Calculated properties

With DFT (r2SCAN), we obtain for substitutional Sn on the Ti site in MgScTiS4 (space group Imma, #74) (substitution level 1/4) a density of states N(E) averaged over approximately E_F ± 0.4 eV of 0.236 states/eV per atom, a degree of spin polarisation around E_F of 64.13 %, a cell spin magnetic moment of 2.403 μ_B and a largest local magnetic moment (spin contribution) of 0.913 μ_B.
With r2SCAN+SOC, we obtain for Y8C3NSe4 (space group R-3m, #166) a density of states N(E) averaged over approximately E_F ± 0.4 eV of 0.162 states/eV per atom.
Calculations on wolframite-type NiMoO4 (space group P2/c, #13) with SevenNet-0 (machine-learned potential) (remark: not the ground state) yield an average volume per atom of 11.2 Å3/atom.
Calculations on substitutional Ta on the Ca site in Ca2GdO3 (space group C2/m, #12) (substitution level 1/8) with PET-OMat-S (machine-learned potential) yield an energy of substitution of 4.02 eV.
With DFT (r2SCAN), we obtain for TaNbGe4 (space group C2/m, #12) an average volume per atom of 16.2 Å3/atom.
Calculations on V8Al3Ga (space group Immm, #71) with PET-MAD-S 1.6 (machine-learned potential) yield a ΔH_f of -0.21 eV atom⁻¹.
Calculations on Mo3VSe8 (space group Pmm2, #25) with r2SCAN+D3(BJ) yield a density of states N(E) averaged over approximately E_F ± 0.4 eV of 0.325 states/eV per atom.
With HISS, we obtain for neutral B in an interstitial position in ScGe3 (space group Cmcm, #63) (supercell size: 32 atoms) a density of states N(E) averaged over approximately E_F ± 0.4 eV of 0.223 states/eV per atom.
With OFR2, we obtain for a (100) film of Co2PtSi2 (about 13 Å thick (on the ordered crystal's own axes), with Ru for the outermost Co) a theoretical bandgap energy of 0.00 eV.
With DFT (r2SCAN), we obtain for the (110) surface of V4Pt5Au (space group P4/mmm) (7.6 Å film) a density of states N(E) averaged over approximately E_F ± 0.2 eV of 1.131 states/eV per atom.
Calculations on ZrCuGa (space group P-6m2, #187) with DFT-LDA yield a density of states N(E) averaged over approximately E_F ± 0.2 eV of 0.350 states/eV per atom.
Calculations on TiSnS4 (space group Imma, #74) with PET-MAD-S 1.6 (machine-learned potential) yield a ΔH_f of -1.00 eV atom⁻¹.
Calculations on the Fe3AlGe(10-11) surface (space group R-3m, #166) (16.8-Å-thick slab) with MACE-MPA-0 (machine-learned potential) yield a surface energy σ of 1.64 J/m2.
Calculations on the Ir3RhAl4(100) surface (space group I4/mmm, #139) (4.2-Å-thick slab) with DFT (r2SCAN) yield a ⟨d_NN⟩ of 2.555 Å, a separation of the film's two opposite outermost atomic planes of 2.180 Å and a min. internuclear distance of 2.549 Å.
Calculations on the InBi3Te4(100) surface (space group I4/mmm, #139) (9.6-Å-thick slab) with hybrid DFT (HSE06) yield a workfunction of 4.25 eV.
With DFT (PBEsol), we obtain for the Ca2AuO2Br(11-20) surface (space group R-3m, #166) (7.5-Å-thick slab) an EA of 1.81 eV.